First-principles data

1. Nb4W in I4/m, +1.5% equibiaxial strain in (001), other strain components zero: PBEsol mean distance to the nearest neighbour 2.803 Å, shortest distance from Nb to its first shell of neighbours 2.798 Å, longest distance from Nb to its first shell of neighbours 3.352 Å
2. Pb2CuO2F2 in I4/mmm, same cell size and shape as Ba2CuO2F2: PBEsol lowest optical phonon at the zone centre (negative if imaginary) -92.92 cm⁻¹